tetragonal ordered Ca$_{0.5}$Sr$_{0.5}$HfO$_{3}$ (space group #123)
functional: PBEsol
remark: doubtful
directionally averaged hole effective mass (harmonic mean): 1.222 mₑ